Calculated properties

crystal, symmetry, method, average volume per atom [Å³/atom]
CdHgS2, P-4m2, DFT-PBEsol, 25.1
PtNiGe2, Pmn21, DFT-PBEsol, 14.8